First-principles data

* OH-terminated α-cristobalite SiO$_{2}$(101), 4.9 single SiOH/nm², reaction O-InCl2* + Sb(SiMe3)3 → O-InCl(Sb(SiMe3)2)* + SiMe3Cl (ligand swap with a co-reactant; following O-H* + InCl3 → O-InCl2* + HCl; the grafted In is bonded to one O and one OH of the surface), cell cross-section 1.63 nm² parallel to the surface: HSE06-D3(BJ)//r²SCAN+rVV10 (remark: not checked against measurements) pre-reaction adsorption energy, negative when bound -1.80 eV, E(separated products) − E(separated reactants) -1.36 eV, reaction energy from separated reactants to adsorbed products, before desorption -2.10 eV, desorption energy of the gaseous product 0.74 eV
* silicon (100) surface in the 2×1 reconstruction with one iodine atom at each end of every dimer, etch step (*Si)2(*SiI)SiI + MeOH(g) → (*Si)2(*SiI)Si(OCH3) + HI(g) (MeOH replacing I), computational cell spanning 1.18 nm² in the surface plane: r²SCAN+rVV10 (remark: not checked against measurements; includes the strain of a crowded layer) initial-state adsorption energy E$_{ad}$ (negative for binding) -0.25 eV, net energy change from isolated reactants to isolated products 0.02 eV, ΔE$_{rxn}$ (separated reactants → separated products, best site found) -0.07 eV
* otherwise H-passivated Ge(001)-2×1 surface, reaction Si(SiH3)4(g) → Si(SiH3)3* + SiH3* (dissociative adsorption) at the two atoms of one dimer (bare Ge and bare Ge), cell cross-section 2.56 nm² parallel to the surface: RPBE//r²SCAN+rVV10 (remark: not checked against measurements) pre-reaction adsorption energy, negative when bound 0.25 eV, reaction energy from separated reactants to product -0.55 eV
* β-Si$_{3}$N$_{4}$(0001) with 6.0 × 10¹⁴ OH/cm² and 6.0 × 10¹⁴ NH/cm², etch step (*N)Si(OH)3 + H2O(g) → *NH + Si(OH)4(g) (H2O breaking the last Si-N back bond; once the site has reacted with 2 H2O), computational cell spanning 1.50 nm² in the surface plane: HSE06-D3(BJ)//r²SCAN+rVV10 (remark: not checked against measurements; the reference surface relaxed to a lower form; the surface is metastable, as it has a lower form) initial-state adsorption energy E$_{ad}$ (negative for binding) -0.62 eV, net energy change from isolated reactants to isolated products 0.04 eV, reaction energy from separated reactants to adsorbed products -1.10 eV, desorption energy of the gas-phase product 1.15 eV
* hydroxylated monoclinic HfO2(-111), with 2.3 terminal OH and 2.3 bridging OH per nm², reaction O-H* + AlMeCl2 → O-AlCl2* + CH4 (first ligand exchange), 1.31 nm² cell: HSE06-D3(BJ)//r²SCAN+rVV10 (remark: not checked against measurements) reactant E$_{ad}$ (negative for exothermic adsorption) -3.23 eV, net energy change from isolated reactants to isolated products -3.71 eV, overall reaction energy at the most favourable site found (isolated reactants → isolated products) -3.80 eV, reaction energy from isolated reactants to adsorbed products (before desorption) -3.84 eV, desorption energy of the gas-phase product 0.13 eV